Calculated properties

Crystal	Case	Theory	Remark	Result
gas-phase reaction RuCl3 + SiH4 → RuHCl2 + SiH3Cl	-	CCSD(T)//PBE0-D3(BJ)	not checked against measurements; the program warned about an electronic state	reaction enthalpy change, ΔH_rxn (298 K) -70.0 kJ mol⁻¹
germanium (100) surface in the 2×1 reconstruction with one hydrogen atom at each end of every dimer	etch step (*Ge)2(*GeH)Ge(NH2) + H2O(g) → (*Ge)2Ge(NH2)(OH) + *GeH2 (H2O breaking the Ge-Ge dimer bond), periodic slab with a lateral area of 1.28 nm²	r²SCAN+rVV10	-	change in the slab's outward dipole per simulation cell on going from the unreacted surface to the saddle point 0.01 e Å; net charge on the reacting O atom at the transition state from Hirshfeld population analysis -0.22 e; net charge on the reacting H atom at the transition state from Hirshfeld population analysis 0.09 e; outward dipole moment of the cell with the products adsorbed, relative to the unreacted surface 0.03 e Å